Computed values

DFT-r2SCAN run on Al₂Rh₃Nb (space group P4/mmm, No. 123) finished: computed band-gap energy = 0.0 eV
DFT-r2SCAN run on Ti₂Ge₃ (space group Immm, No. 71) finished: ΔH_f = -0.4 eV per atom
RPBE run on Hf4N3 (space group R3m), (10-11) surface finished: hydrogen adsorption energy calculated with the RPBE functional = -1.271 eV
DFT-r2SCAN run on Sc₅N₄(101̄7) surface (space group R3̄m, No. 166) finished: surface energy σ = 1.5 J/m²